Calculations on La incorporated on the Hf sublattice adjacent to Ga incorporated on the Hf sublattice in HfZrO4 [Pc] (polar orthorhombic phase, Hf and Zr in alternate (001) planes, charge -1, spin 1/2, about C1 symmetry, nucleus: Zr with 7 O at 2.05 to 2.24 Å, 2.24 Å from the atom with the most spin) with PBEsol on HSE06 geometries (remark: this charge is never the stable one; the isotropic part lacks core polarization) yield a b(⁹¹Zr) (axial hf coupling, A∥ = a + 2b) of 0.38 MHz. Calculations on Zr incorporated on the Y sublattice in cubic Y2O3 (charge 0, spin 1/2, on the Y site with 6 O at a mean 2.28 Å, about C3 symmetry, nucleus: Zr with 6 O at 2.17 to 2.25 Å, part of the defect and with the most spin) with PBEsol on HSE06 geometries (remark: hardly checked against measurements for such a metal; the orbital term is left out, and may be large; the isotropic part lacks core polarization) yield a b(⁹¹Zr) (axial hf coupling, A∥ = a + 2b) of -10.1 MHz. Calculations on Ta incorporated on the Zr sublattice adjacent to Mg incorporated on the Zr sublattice in baddeleyite (ZrO2) (charge 0, spin 1/2, about C1 symmetry, nucleus: Zr with 7 O at 2.06 to 2.26 Å, 2.26 Å from the atom with the most spin) with DD-PBE0 on HSE06 geometries (remark: this charge is never the stable one; the isotropic part lacks core polarization) yield a b(⁹¹Zr) (axial hf coupling, A∥ = a + 2b) of 0.41 MHz. With PBEsol on HSE06 geometries, we obtain for Zr incorporated on the Al sublattice adjacent to Zr incorporated on the Al sublattice in alpha-Al2O3 [R-3c] (charge -1, spin 1/2, about Ci symmetry, nucleus: Zr with 6 O at 2.07 to 2.23 Å, part of the defect and with the most spin, mean of 2 alike) (remark: hardly checked against measurements for such a metal; the orbital term is left out, and may be large; the isotropic part lacks core polarization) a b(⁹¹Zr) (axial hf coupling, A∥ = a + 2b) of 12.0 MHz. Calculations on Mg on Al's site next to Zr on Al's site in wurtzite AlN [P63mc] (charge +1, spin 1/2, about Cs symmetry, nucleus: Zr with 5 N at 2.03 to 2.91 Å, part of the defect, 5.03 Å from the atom with the most spin) with DD-PBE0 on HSE06 geometries (remark: rough, as it's sensitive to the k-mesh; the isotropic part lacks core polarization) yield a b(⁹¹Zr) (axial hf coupling, A∥ = a + 2b) of -0.78 MHz. Calculations on a missing O atom in ZrSiO4 [I41/amd] (charge +1, spin 1/2, about Cs symmetry, nucleus: Zr with 7 O at 2.08 to 2.23 Å, 3.13 Å from the atom with the most spin) with DD-PBE0 on HSE06 geometries (remark: this charge is never the stable one; the isotropic part lacks core polarization) yield a b(⁹¹Zr) (axial hf coupling, A∥ = a + 2b) of -2.49 MHz. Calculations on Zr incorporated on the Hf sublattice adjacent to Ti incorporated on the Hf sublattice in o-HfO2 [Pca21] (charge -2, spin 1, about C1 symmetry, nucleus: Zr with 7 O at 2.03 to 2.35 Å, part of the defect, 3.67 Å from the atom with the most spin) with HSE (remark: hardly checked against measurements for such a metal; the electron may be partly the host's own; the isotropic part lacks core polarization) yield a b(⁹¹Zr) (axial hf coupling, A∥ = a + 2b) of -0.18 MHz.